First-principles data

DFT-r2SCAN run on NiAl3 (Pnma), (110) surface, ending in NiAl over 2 Al finished: surface energy γ = 1.40 J m⁻²
r2SCAN+rVV10 run on ramanite-(Rb) (RbB5O6(OH)4·2H2O), (100) slab, terminated by H over O, O (out of O2H), OH (out of O2H), B, B and O finished: surface energy γ = 0.35 J m⁻²